{"formula": "palladium nickel germanide PdNiGe", "sg": "P4/nmm, tetragonal", "xc": "SCAN", "N(E) within ~0.4 eV of EF [states/eV per atom]": 0.210}